## interstitial C at the asymmetric 48.9° grain boundary (1 -4 0)/(-10 -2 7) (Σ51) in bcc Mo, site ranked 1 of 123 from the most stable by a learned potential, 0.81 solute atoms per nm²
DFT (PBEsol) results
remark: not checked against measurements
solute segregation energy with respect to the most stable solute site in bulk Mo (negative for attraction): -2.61 eV